First-principles data

optB88-vdW//rev-vdW-DF2 predicts that the Ni(CH2CHCH2)2/NiAl(110) adsorption system (Al/Ni-terminated, 6.4 CH3/nm² preadsorbed) (0.94 nm² surface supercell) (remark: the same calculation in rev-vdW-DF2 missed its lab check on clean surfaces) has an energy of adsorption (negative = exothermic) of -0.80 eV.